Simulation summary

formula, space group, case, method, theoretical energy band gap [eV]
tin lead sulfide (SnPbS₄), P3m1, periodic 1/1 multilayer, HSE06+D3(BJ), 1.25
Rh3Sn, I4/mmm, -, r2SCAN, 0.00
intermetallic LiTiPtAl, F4̄3m, -, HSE06, 1.70
In₄PN₂Sb, Pm, -, HSE12s, 0.00